amorphous InGaZnO4 (cooled at 270 K/ps), In atom (bonded to 5 O; 3.97 Å from the defect) at an O vacancy (charge 0; the missing O was bonded to 1 In, 1 Ga and 1 Zn; nearest metals Zn at 1.3 Å, Ga at 2.0 Å, In at 2.4 Å, Ga at 3.2 Å and Ga at 3.5 Å) by HSE06 on r²SCAN geometries (remark: such values missed their lab check, which had only other elements; a learned potential made the glass) -> ¹¹⁵In C_Q 319 MHz